Relaxed structures from a DFT study of Ag at the coincidence interface of Mo(110) with Ta-terminated WC-type TaN(0001)

They can include metastable forms and reference structures, such as a clean host or a free molecule. Learned potentials proposed many of the starting structures, and made any amorphous part.

A periodic cell (AgMo89N42Ta56), relaxed in r2SCAN with the first 43 atoms held:
188
Lattice="0 7.7175 0 -13.6428 0 0 -0.8689 -1.413 24.5561" pbc="T T T"
Mo -1.758 2.197 0.004
N -2.921 0.584 20.647
N -0.978 2.755 20.648
N -3.889 3.339 20.65
N -1.952 5.534 20.647
N -7.773 -1.166 20.66
N -10.701 -0.664 20.681
N -13.643 -0.034 20.654
N -5.828 1.098 20.654
N -8.746 1.564 20.668
N -11.68 2.104 20.679
N -6.8 3.826 20.656
N -9.723 4.302 20.677
N -12.662 4.89 20.669
N -4.857 6.083 20.653
Ta -3.247 -0.994 22.13
Ta -6.16 -0.54 22.134
Ta -9.056 -0.163 22.14
Ta -11.999 0.39 22.127
Ta -1.297 1.133 22.113
Ta -4.219 1.757 22.135
Ta -7.124 2.152 22.134
Ta -10.029 2.562 22.143
Ta -12.984 3.204 22.12
Ta -2.275 3.939 22.121
Ta -5.192 4.478 22.135
Ta -8.088 4.849 22.136
Ta -11.01 5.319 22.138
Ta -13.963 6.031 22.116
Mo -5.319 0.777 24.472
Mo -13.533 0.854 24.507
Mo -8.064 0.914 24.455
Mo -10.793 0.975 24.521
Mo -3.522 3.332 24.538
Mo -14.448 3.413 24.513
Mo -6.231 3.389 24.458
Mo -11.696 3.512 24.545
Mo -8.98 3.528 24.464
Mo -4.416 5.9 24.501
Mo -12.614 6.034 24.532
Mo -7.147 6.01 24.453
Mo -1.721 5.962 24.546
Mo -9.89 6.125 24.488
Mo -8.106 1.013 2.144
Mo -5.387 0.984 2.138
Mo -6.294 3.568 2.133
Mo -4.481 6.121 2.15
Mo -7.198 6.152 2.137
Mo -13.567 0.987 2.216
Mo -10.839 1.016 2.183
Mo -2.662 0.969 2.18
Mo -3.575 3.543 2.168
Mo -0.831 3.549 2.202
Mo -11.752 3.582 2.203
Mo -9.01 3.589 2.16
Mo -12.66 6.143 2.214
Mo -1.745 6.114 2.191
Mo -9.923 6.164 2.169
Mo -12.659 2.285 4.41
Mo -9.925 2.29 4.403
Mo -7.208 2.286 4.385
Mo -4.488 2.275 4.387
Mo -1.758 2.278 4.406
Mo -2.67 4.845 4.4
Mo -13.575 4.856 4.413
Mo -10.833 4.862 4.405
Mo -8.116 4.865 4.386
Mo -5.397 4.851 4.382
Mo -11.745 7.432 4.408
Mo -9.018 7.436 4.394
Mo -6.306 7.428 4.379
Mo -3.579 7.418 4.393
Mo -0.843 7.427 4.407
Mo -13.58 1.005 6.64
Mo -10.84 1.009 6.64
Mo -8.118 1.002 6.643
Mo -5.401 0.99 6.624
Mo -2.669 0.993 6.618
Mo -11.748 3.576 6.636
Mo -9.025 3.579 6.641
Mo -6.312 3.573 6.633
Mo -3.584 3.564 6.62
Mo -0.847 3.567 6.631
Mo -12.657 6.144 6.63
Mo -7.203 6.14 6.649
Mo -4.492 6.138 6.627
Mo -1.76 6.144 6.617
Mo -9.934 6.157 6.642
Mo -3.571 -0.309 8.846
Mo -0.842 -0.29 8.813
Mo -4.518 2.225 8.803
Mo -12.667 2.308 8.844
Mo -13.579 4.873 8.828
Mo -2.655 4.857 8.831
Mo -11.752 -0.258 8.864
Mo -9.023 -0.271 8.889
Mo -6.314 -0.302 8.878
Mo -9.928 2.308 8.883
Mo -7.217 2.28 8.881
Mo -1.786 2.29 8.866
Mo -5.381 4.816 8.879
Mo -10.836 4.882 8.87
Mo -8.123 4.874 8.881
Mo -2.65 0.86 11.037
Mo -4.516 6.079 11.044
Mo -12.652 6.211 11.04
Mo -5.351 0.938 11.095
Mo -13.572 0.998 11.069
Mo -8.108 1.013 11.128
Mo -10.844 1.119 11.09
Mo -6.352 3.521 11.086
Ag -3.611 3.462 11.149
Mo -0.778 3.546 11.093
Mo -9.027 3.641 11.127
Mo -11.743 3.676 11.059
Mo -7.19 6.133 11.121
Mo -1.784 6.07 11.07
Mo -9.936 6.244 11.116
Ta -5.195 4.501 13.437
Ta -11.001 5.317 13.448
Ta -6.166 -0.499 13.459
Ta -9.054 -0.122 13.455
Ta -11.983 0.357 13.456
Ta -1.289 1.08 13.475
Ta -4.207 1.729 13.474
Ta -7.124 2.203 13.451
Ta -10.023 2.587 13.452
Ta -12.963 3.154 13.475
Ta -2.237 3.899 13.476
Ta -8.091 4.896 13.461
Ta -13.953 5.968 13.475
Ta -3.249 6.7 13.467
N -10.693 -0.663 14.916
N -13.628 -0.064 14.929
N -2.917 0.57 14.949
N -5.824 1.111 14.937
N -8.74 1.58 14.93
N -11.669 2.09 14.915
N -0.968 2.732 14.934
N -3.889 3.337 14.94
N -6.796 3.843 14.932
N -9.714 4.312 14.923
N -12.649 4.866 14.918
N -1.946 5.512 14.939
N -4.859 6.086 14.935
N -7.768 6.57 14.938
Ta -12.002 0.474 16.349
Ta -5.184 4.404 16.347
Ta -11.028 5.432 16.349
Ta -6.158 -0.569 16.353
Ta -9.079 -0.066 16.352
Ta -1.286 1.073 16.355
Ta -4.21 1.654 16.355
Ta -7.131 2.173 16.351
Ta -10.053 2.679 16.35
Ta -12.976 3.243 16.353
Ta -2.263 3.844 16.352
Ta -8.105 4.912 16.353
Ta -13.952 6.017 16.352
Ta -3.237 6.609 16.355
N -10.703 -0.625 17.796
N -13.629 -0.044 17.794
N -2.911 0.545 17.795
N -5.831 1.084 17.796
N -8.754 1.592 17.798
N -11.678 2.136 17.796
N -0.962 2.729 17.794
N -3.886 3.304 17.794
N -6.804 3.826 17.796
N -9.729 4.339 17.798
N -12.653 4.903 17.795
N -1.937 5.498 17.794
N -4.859 6.054 17.794
N -7.779 6.567 17.798
Ta -3.24 -1.102 19.236
Ta -6.16 -0.573 19.239
Ta -9.082 -0.071 19.244
Ta -12.006 0.481 19.241
Ta -1.29 1.084 19.234
Ta -4.214 1.654 19.238
Ta -7.133 2.166 19.24
Ta -10.057 2.677 19.245
Ta -12.981 3.253 19.239
Ta -2.265 3.853 19.235
Ta -5.187 4.402 19.238
Ta -8.108 4.904 19.241
Ta -11.032 5.434 19.244
Ta -13.957 6.027 19.237

A periodic cell (AgMo89N42Ta56), relaxed in r2SCAN with the first 43 atoms held:
188
Lattice="0 7.7175 0 -13.6428 0 0 -0.8689 -1.413 24.5561" pbc="T T T"
Mo -1.758 2.197 0.004
N -2.921 0.584 20.647
N -0.978 2.755 20.648
N -3.889 3.339 20.65
N -1.952 5.534 20.647
N -7.773 -1.166 20.66
N -10.701 -0.664 20.681
N -13.643 -0.034 20.654
N -5.828 1.098 20.654
N -8.746 1.564 20.668
N -11.68 2.104 20.679
N -6.8 3.826 20.656
N -9.723 4.302 20.677
N -12.662 4.89 20.669
N -4.857 6.083 20.653
Ta -3.247 -0.994 22.13
Ta -6.16 -0.54 22.134
Ta -9.056 -0.163 22.14
Ta -11.999 0.39 22.127
Ta -1.297 1.133 22.113
Ta -4.219 1.757 22.135
Ta -7.124 2.152 22.134
Ta -10.029 2.562 22.143
Ta -12.984 3.204 22.12
Ta -2.275 3.939 22.121
Ta -5.192 4.478 22.135
Ta -8.088 4.849 22.136
Ta -11.01 5.319 22.138
Ta -13.963 6.031 22.116
Mo -5.319 0.777 24.472
Mo -13.533 0.854 24.507
Mo -8.064 0.914 24.455
Mo -10.793 0.975 24.521
Mo -3.522 3.332 24.538
Mo -14.448 3.413 24.513
Mo -6.231 3.389 24.458
Mo -11.696 3.512 24.545
Mo -8.98 3.528 24.464
Mo -4.416 5.9 24.501
Mo -12.614 6.034 24.532
Mo -7.147 6.01 24.453
Mo -1.721 5.962 24.546
Mo -9.89 6.125 24.488
Mo -8.097 0.999 2.145
Mo -5.381 0.97 2.139
Mo -6.285 3.554 2.131
Mo -7.191 6.137 2.136
Mo -13.557 0.971 2.214
Mo -10.83 1.002 2.183
Mo -2.653 0.954 2.181
Mo -3.567 3.529 2.167
Mo -0.821 3.532 2.202
Mo -11.741 3.567 2.2
Mo -9.002 3.575 2.158
Mo -12.652 6.129 2.216
Mo -9.916 6.149 2.167
Mo -4.474 6.106 2.151
Mo -1.737 6.1 2.186
Mo -4.471 2.249 4.384
Mo -1.742 2.248 4.404
Mo -12.641 2.255 4.407
Mo -9.909 2.264 4.402
Mo -7.192 2.26 4.385
Mo -13.561 4.825 4.404
Mo -10.815 4.831 4.407
Mo -8.094 4.838 4.383
Mo -5.381 4.828 4.381
Mo -2.651 4.815 4.397
Mo -11.724 7.401 4.409
Mo -9 7.41 4.392
Mo -6.284 7.402 4.377
Mo -3.562 7.388 4.387
Mo -0.829 7.397 4.411
Mo -5.373 0.947 6.629
Mo -13.545 0.96 6.627
Mo -10.812 0.967 6.632
Mo -8.084 0.955 6.631
Mo -2.65 0.956 6.621
Mo -11.731 3.539 6.627
Mo -8.994 3.538 6.634
Mo -6.279 3.524 6.635
Mo -3.557 3.522 6.623
Mo -0.809 3.523 6.636
Mo -12.633 6.101 6.621
Mo -9.904 6.106 6.639
Mo -7.195 6.103 6.649
Mo -4.465 6.089 6.624
Mo -1.736 6.101 6.621
Mo -3.549 -0.366 8.842
Mo -11.738 -0.346 8.829
Mo -0.818 -0.346 8.811
Mo -1.719 2.216 8.825
Mo -9.876 2.295 8.806
Mo -13.555 4.813 8.822
Mo -2.633 4.777 8.837
Mo -6.27 -0.357 8.87
Mo -9.006 -0.308 8.9
Mo -12.611 2.236 8.882
Mo -7.176 2.229 8.883
Mo -4.464 2.207 8.852
Mo -10.809 4.822 8.868
Mo -8.073 4.815 8.89
Mo -5.368 4.786 8.866
Mo -2.655 0.871 11.026
Mo -3.552 3.406 11.039
Mo -1.741 6.045 11.048
Mo -12.609 6.178 11.041
Mo -5.341 0.834 11.1
Mo -13.614 0.941 11.098
Mo -8.024 0.945 11.118
Ag -10.784 1.038 11.095
Mo -6.254 3.447 11.12
Mo -9.023 3.533 11.117
Mo -0.817 3.512 11.091
Mo -11.74 3.655 11.073
Mo -7.172 6.042 11.125
Mo -4.445 5.973 11.072
Mo -9.867 6.139 11.085
Ta -9.079 -0.128 13.439
Ta -6.178 -0.52 13.455
Ta -12.021 0.432 13.47
Ta -1.318 1.148 13.483
Ta -4.235 1.777 13.457
Ta -7.146 2.17 13.451
Ta -10.064 2.613 13.47
Ta -12.997 3.222 13.491
Ta -2.293 3.949 13.472
Ta -5.21 4.5 13.454
Ta -8.109 4.864 13.451
Ta -11.026 5.365 13.459
Ta -13.971 6.045 13.47
Ta -3.262 6.735 13.46
N -10.72 -0.644 14.915
N -13.649 -0.017 14.936
N -2.933 0.596 14.944
N -5.84 1.112 14.935
N -8.758 1.589 14.924
N -11.702 2.131 14.931
N -0.99 2.766 14.95
N -3.902 3.353 14.943
N -6.814 3.841 14.934
N -9.736 4.324 14.922
N -12.671 4.907 14.927
N -1.959 5.55 14.94
N -4.87 6.097 14.938
N -7.792 6.572 14.925
Ta -9.095 -0.055 16.346
Ta -7.145 2.179 16.35
Ta -8.119 4.92 16.349
Ta -6.173 -0.561 16.35
Ta -12.017 0.497 16.353
Ta -1.301 1.097 16.359
Ta -4.226 1.665 16.353
Ta -10.068 2.692 16.353
Ta -12.993 3.27 16.36
Ta -2.278 3.867 16.357
Ta -5.199 4.414 16.352
Ta -11.043 5.451 16.351
Ta -13.968 6.044 16.354
Ta -3.252 6.629 16.354
N -10.714 -0.613 17.797
N -13.638 -0.028 17.798
N -2.922 0.557 17.796
N -5.842 1.089 17.795
N -8.764 1.599 17.796
N -11.688 2.15 17.8
N -0.972 2.744 17.798
N -3.896 3.313 17.796
N -6.815 3.831 17.795
N -9.739 4.349 17.799
N -12.664 4.92 17.799
N -1.946 5.513 17.796
N -4.869 6.063 17.795
N -7.79 6.574 17.795
Ta -3.245 -1.096 19.237
Ta -6.165 -0.569 19.238
Ta -9.087 -0.067 19.242
Ta -12.011 0.488 19.243
Ta -1.296 1.091 19.236
Ta -4.219 1.659 19.238
Ta -7.138 2.17 19.239
Ta -10.062 2.682 19.246
Ta -12.986 3.261 19.242
Ta -2.271 3.86 19.236
Ta -5.192 4.406 19.238
Ta -8.113 4.908 19.241
Ta -11.037 5.44 19.245
Ta -13.963 6.035 19.238

A periodic cell (AgMo89N42Ta56), relaxed in r2SCAN with the first 43 atoms held:
188
Lattice="0 7.7175 0 -13.6428 0 0 -0.8689 -1.413 24.5561" pbc="T T T"
Mo -1.758 2.197 0.004
N -2.921 0.584 20.647
N -0.978 2.755 20.648
N -3.889 3.339 20.65
N -1.952 5.534 20.647
N -7.773 -1.166 20.66
N -10.701 -0.664 20.681
N -13.643 -0.034 20.654
N -5.828 1.098 20.654
N -8.746 1.564 20.668
N -11.68 2.104 20.679
N -6.8 3.826 20.656
N -9.723 4.302 20.677
N -12.662 4.89 20.669
N -4.857 6.083 20.653
Ta -3.247 -0.994 22.13
Ta -6.16 -0.54 22.134
Ta -9.056 -0.163 22.14
Ta -11.999 0.39 22.127
Ta -1.297 1.133 22.113
Ta -4.219 1.757 22.135
Ta -7.124 2.152 22.134
Ta -10.029 2.562 22.143
Ta -12.984 3.204 22.12
Ta -2.275 3.939 22.121
Ta -5.192 4.478 22.135
Ta -8.088 4.849 22.136
Ta -11.01 5.319 22.138
Ta -13.963 6.031 22.116
Mo -5.319 0.777 24.472
Mo -13.533 0.854 24.507
Mo -8.064 0.914 24.455
Mo -10.793 0.975 24.521
Mo -3.522 3.332 24.538
Mo -14.448 3.413 24.513
Mo -6.231 3.389 24.458
Mo -11.696 3.512 24.545
Mo -8.98 3.528 24.464
Mo -4.416 5.9 24.501
Mo -12.614 6.034 24.532
Mo -7.147 6.01 24.453
Mo -1.721 5.962 24.546
Mo -9.89 6.125 24.488
Mo -8.099 0.99 2.145
Mo -5.383 0.962 2.137
Mo -6.287 3.545 2.135
Mo -7.193 6.13 2.135
Mo -2.657 0.944 2.179
Mo -13.561 0.961 2.216
Mo -10.833 0.992 2.182
Mo -3.57 3.519 2.167
Mo -0.826 3.522 2.204
Mo -11.747 3.557 2.199
Mo -9.006 3.565 2.159
Mo -12.656 6.118 2.216
Mo -9.917 6.137 2.167
Mo -4.476 6.099 2.153
Mo -1.739 6.088 2.188
Mo -12.645 2.235 4.409
Mo -9.913 2.246 4.399
Mo -7.195 2.242 4.384
Mo -4.476 2.228 4.387
Mo -1.747 2.23 4.406
Mo -13.563 4.806 4.412
Mo -10.82 4.814 4.404
Mo -8.1 4.82 4.388
Mo -5.387 4.808 4.381
Mo -2.659 4.799 4.398
Mo -11.728 7.381 4.405
Mo -9.007 7.394 4.395
Mo -6.292 7.383 4.381
Mo -3.57 7.37 4.388
Mo -0.834 7.379 4.409
Mo -13.551 0.924 6.622
Mo -10.826 0.94 6.644
Mo -8.099 0.932 6.64
Mo -5.381 0.924 6.638
Mo -2.657 0.919 6.614
Mo -11.731 3.499 6.636
Mo -9.004 3.509 6.641
Mo -6.29 3.5 6.637
Mo -3.57 3.501 6.622
Mo -0.831 3.496 6.619
Mo -12.64 6.073 6.618
Mo -9.911 6.079 6.64
Mo -7.192 6.078 6.641
Mo -4.468 6.064 6.637
Mo -1.743 6.072 6.626
Mo -11.727 -0.363 8.841
Mo -0.812 -0.392 8.818
Mo -1.761 2.142 8.789
Mo -13.548 4.78 8.822
Mo -8.993 -0.353 8.884
Mo -6.282 -0.385 8.887
Mo -3.558 -0.406 8.855
Mo -12.671 2.223 8.859
Mo -9.898 2.212 8.863
Mo -7.185 2.203 8.893
Mo -4.478 2.168 8.853
Mo -2.626 4.719 8.853
Mo -10.811 4.797 8.861
Mo -8.09 4.78 8.892
Mo -5.379 4.761 8.864
Mo -2.625 0.836 11.04
Mo -3.609 3.371 11.018
Mo -11.646 3.522 11.033
Mo -1.767 6.008 11.037
Mo -13.517 0.747 11.065
Mo -5.345 0.81 11.108
Mo -8.084 0.95 11.13
Mo -10.817 0.978 11.061
Ag -0.825 3.35 11.145
Mo -6.256 3.431 11.128
Mo -8.991 3.558 11.118
Mo -4.433 5.946 11.083
Mo -12.665 5.994 11.084
Mo -7.168 6.044 11.128
Mo -9.906 6.158 11.094
Ta -2.319 3.994 13.445
Ta -6.175 -0.515 13.458
Ta -9.074 -0.133 13.451
Ta -12.019 0.444 13.469
Ta -1.31 1.169 13.481
Ta -4.238 1.775 13.452
Ta -7.138 2.18 13.459
Ta -10.037 2.595 13.451
Ta -12.971 3.285 13.465
Ta -5.212 4.501 13.462
Ta -8.105 4.879 13.456
Ta -11.023 5.358 13.46
Ta -13.983 6.101 13.493
Ta -3.272 6.753 13.47
N -10.714 -0.632 14.913
N -2.932 0.613 14.945
N -5.839 1.118 14.939
N -8.759 1.588 14.926
N -11.694 2.146 14.911
N -0.992 2.784 14.938
N -3.9 3.365 14.934
N -6.811 3.845 14.936
N -9.734 4.329 14.919
N -12.67 4.933 14.928
N -1.968 5.565 14.941
N -4.87 6.104 14.942
N -7.785 6.574 14.933
N -13.651 0.007 14.95
Ta -9.093 -0.051 16.35
Ta -10.067 2.701 16.35
Ta -12.994 3.282 16.346
Ta -2.275 3.878 16.345
Ta -6.172 -0.556 16.354
Ta -12.016 0.51 16.352
Ta -1.301 1.113 16.356
Ta -4.225 1.676 16.352
Ta -7.144 2.183 16.353
Ta -5.198 4.421 16.354
Ta -8.118 4.923 16.352
Ta -11.041 5.46 16.351
Ta -13.969 6.055 16.359
Ta -3.252 6.638 16.357
N -10.713 -0.607 17.798
N -13.638 -0.018 17.797
N -2.921 0.565 17.796
N -5.841 1.094 17.796
N -8.764 1.603 17.797
N -11.689 2.159 17.796
N -0.971 2.754 17.793
N -3.893 3.32 17.794
N -6.815 3.835 17.797
N -9.739 4.354 17.797
N -12.664 4.926 17.796
N -1.947 5.519 17.795
N -4.868 6.068 17.797
N -7.789 6.577 17.797
Ta -3.245 -1.093 19.237
Ta -6.165 -0.567 19.24
Ta -9.087 -0.064 19.243
Ta -12.011 0.492 19.242
Ta -1.295 1.096 19.235
Ta -4.218 1.662 19.237
Ta -7.138 2.172 19.24
Ta -10.062 2.685 19.245
Ta -12.986 3.265 19.238
Ta -2.27 3.863 19.234
Ta -5.191 4.409 19.239
Ta -8.113 4.91 19.241
Ta -11.037 5.443 19.244
Ta -13.962 6.039 19.238

A periodic cell (AgMo89N42Ta56), relaxed in r2SCAN with the first 43 atoms held:
188
Lattice="0 7.7175 0 -13.6428 0 0 -0.8689 -1.413 24.5561" pbc="T T T"
Mo -1.758 2.197 0.004
N -2.921 0.584 20.647
N -0.978 2.755 20.648
N -3.889 3.339 20.65
N -1.952 5.534 20.647
N -7.773 -1.166 20.66
N -10.701 -0.664 20.681
N -13.643 -0.034 20.654
N -5.828 1.098 20.654
N -8.746 1.564 20.668
N -11.68 2.104 20.679
N -6.8 3.826 20.656
N -9.723 4.302 20.677
N -12.662 4.89 20.669
N -4.857 6.083 20.653
Ta -3.247 -0.994 22.13
Ta -6.16 -0.54 22.134
Ta -9.056 -0.163 22.14
Ta -11.999 0.39 22.127
Ta -1.297 1.133 22.113
Ta -4.219 1.757 22.135
Ta -7.124 2.152 22.134
Ta -10.029 2.562 22.143
Ta -12.984 3.204 22.12
Ta -2.275 3.939 22.121
Ta -5.192 4.478 22.135
Ta -8.088 4.849 22.136
Ta -11.01 5.319 22.138
Ta -13.963 6.031 22.116
Mo -5.319 0.777 24.472
Mo -13.533 0.854 24.507
Mo -8.064 0.914 24.455
Mo -10.793 0.975 24.521
Mo -3.522 3.332 24.538
Mo -14.448 3.413 24.513
Mo -6.231 3.389 24.458
Mo -11.696 3.512 24.545
Mo -8.98 3.528 24.464
Mo -4.416 5.9 24.501
Mo -12.614 6.034 24.532
Mo -7.147 6.01 24.453
Mo -1.721 5.962 24.546
Mo -9.89 6.125 24.488
Mo -8.097 1.004 2.144
Mo -5.383 0.974 2.137
Mo -6.287 3.558 2.132
Mo -7.191 6.142 2.133
Mo -13.562 0.976 2.214
Mo -10.831 1.008 2.182
Mo -2.657 0.957 2.178
Mo -3.571 3.533 2.167
Mo -0.828 3.538 2.199
Mo -11.748 3.573 2.197
Mo -9.006 3.58 2.158
Mo -12.657 6.133 2.21
Mo -4.479 6.113 2.15
Mo -1.741 6.102 2.187
Mo -9.916 6.155 2.169
Mo -12.65 2.267 4.401
Mo -9.913 2.272 4.39
Mo -7.195 2.264 4.379
Mo -4.479 2.254 4.384
Mo -1.749 2.259 4.403
Mo -13.558 4.832 4.413
Mo -10.824 4.845 4.399
Mo -8.096 4.848 4.377
Mo -5.387 4.831 4.383
Mo -2.662 4.828 4.394
Mo -11.738 7.405 4.396
Mo -9.005 7.415 4.392
Mo -6.3 7.415 4.389
Mo -3.568 7.395 4.386
Mo -0.837 7.407 4.406
Mo -10.84 0.95 6.587
Mo -13.558 0.962 6.618
Mo -5.382 0.955 6.627
Mo -2.659 0.965 6.62
Mo -11.718 3.535 6.646
Mo -6.29 3.539 6.636
Mo -3.572 3.531 6.622
Mo -0.833 3.543 6.615
Mo -8.989 3.579 6.585
Mo -12.647 6.115 6.622
Mo -9.914 6.121 6.63
Mo -7.191 6.114 6.639
Mo -4.478 6.106 6.629
Mo -1.747 6.106 6.621
Mo -8.117 0.985 6.667
Mo -3.56 -0.352 8.846
Mo -0.825 -0.339 8.818
Mo -1.739 2.23 8.822
Mo -12.705 2.266 8.84
Mo -13.559 4.836 8.82
Mo -2.644 4.792 8.836
Mo -8.982 -0.363 8.891
Mo -6.294 -0.36 8.892
Mo -11.719 -0.269 8.852
Mo -7.121 2.231 8.896
Mo -4.47 2.214 8.855
Ag -9.892 2.277 8.855
Mo -8.117 4.78 8.898
Mo -5.382 4.804 8.869
Mo -10.844 4.889 8.858
Mo -2.658 0.886 11.026
Mo -3.564 3.428 11.036
Mo -11.7 3.582 11.007
Mo -5.35 0.847 11.115
Mo -13.555 0.939 11.077
Mo -10.843 0.994 11.112
Mo -8.111 0.995 11.115
Mo -6.26 3.455 11.125
Mo -0.832 3.505 11.088
Mo -4.455 5.987 11.072
Mo -12.645 6.119 11.065
Mo -7.175 6.069 11.139
Mo -1.747 6.06 11.058
Mo -9.922 6.2 11.113
Mo -9.02 3.614 11.169
Ta -11.015 5.328 13.448
Ta -6.173 -0.502 13.459
Ta -9.063 -0.13 13.455
Ta -12.007 0.406 13.482
Ta -1.307 1.128 13.477
Ta -4.228 1.778 13.458
Ta -7.135 2.185 13.463
Ta -10.032 2.597 13.455
Ta -12.983 3.203 13.458
Ta -2.284 3.936 13.474
Ta -5.201 4.505 13.458
Ta -8.09 4.889 13.469
Ta -13.974 6.029 13.48
Ta -3.259 6.729 13.464
N -10.704 -0.65 14.914
N -13.652 -0.033 14.939
N -2.929 0.593 14.944
N -5.833 1.116 14.941
N -8.751 1.583 14.929
N -11.684 2.113 14.916
N -0.979 2.759 14.94
N -3.896 3.35 14.944
N -6.804 3.843 14.943
N -9.726 4.321 14.922
N -12.664 4.895 14.918
N -1.959 5.539 14.946
N -4.864 6.097 14.942
N -7.779 6.574 14.939
Ta -12.986 3.261 16.35
Ta -11.037 5.444 16.348
Ta -6.166 -0.561 16.355
Ta -9.089 -0.059 16.352
Ta -12.013 0.489 16.354
Ta -1.296 1.092 16.356
Ta -4.219 1.664 16.355
Ta -7.139 2.179 16.355
Ta -10.063 2.688 16.351
Ta -2.27 3.861 16.356
Ta -5.193 4.413 16.355
Ta -8.113 4.917 16.356
Ta -13.963 6.035 16.355
Ta -3.246 6.625 16.356
N -10.71 -0.617 17.798
N -13.636 -0.033 17.797
N -2.918 0.555 17.796
N -5.837 1.089 17.798
N -8.761 1.598 17.799
N -11.685 2.146 17.797
N -0.966 2.74 17.796
N -3.891 3.312 17.797
N -6.811 3.831 17.799
N -9.736 4.346 17.798
N -12.66 4.913 17.795
N -1.942 5.509 17.796
N -4.864 6.062 17.798
N -7.786 6.572 17.799
Ta -3.243 -1.097 19.237
Ta -6.163 -0.57 19.24
Ta -9.086 -0.068 19.244
Ta -12.009 0.486 19.242
Ta -1.293 1.089 19.235
Ta -4.217 1.658 19.239
Ta -7.137 2.169 19.241
Ta -10.06 2.681 19.246
Ta -12.984 3.258 19.239
Ta -2.268 3.858 19.236
Ta -5.19 4.406 19.24
Ta -8.111 4.907 19.243
Ta -11.035 5.438 19.244
Ta -13.96 6.033 19.238
